Calculated properties

* slab model of the orthorhombic Pca21 Hf₀.₅Zr₀.₅O₂ (111) surface (free-standing, 5 cation layers), P ∥ c, alternating Hf/Zr planes, 2 × (OH⁻ on the P+ face, H⁺ on the P− face) adsorbed per 45 Å²: one-shot HSE06 on r²SCAN+rVV10 orbitals and geometries (remark: not checked against measurements; it may have no barrier to the lower form; sensitive to the arrangement of H; only metastable; the k-mesh can miss a band edge) electron affinity from the bulk CBM at the positive polar surface 0.73 eV, bulk-referenced electron affinity (negative polarization face) 0.45 eV
* a free-standing (010) film of 6 cation layers cut from polar orthorhombic (Pca21) HfO2, polar axis c, with 2 × (O added as a peroxide) on each face per 26 Å² cell: one-shot HSE06 on r²SCAN+rVV10 orbitals and geometries (remark: not checked against measurements; the k-mesh can miss a band edge) electron affinity χ referenced to the bulk CBM on the side with the higher vacuum level 4.03 eV, electron affinity (EA) based on the bulk conduction band edge, on the side where the vacuum level is lower 2.74 eV
* slab model of the orthorhombic Pca21 ZrO₂ (110) surface (free-standing, 8 cation layers), top and bottom surfaces each with 1 adsorbed H₂O per 37 Å² cell, polar direction c: one-shot HSE06 on r²SCAN+rVV10 orbitals and geometries (remark: not checked against measurements; sensitive to the arrangement of H; the k-mesh can miss a band edge) average bulk-based EA of the two surfaces 1.51 eV